Calculated properties

Crystal, Symmetry, System, Method, Average distance between the defect C atom and 3 neighboring C atoms [Å], "Interatomic distance d_N–Si from the defect N, averaged over 3 adjacent Si atoms [Å]", Total spin magnetic moment [Bohr magnetons]
4H-SiC, P63mc, "C on Si's site next to N on C's site, 4H polytype, charge -1, Cs symmetry", r²SCAN, 1.608, 1.770, 0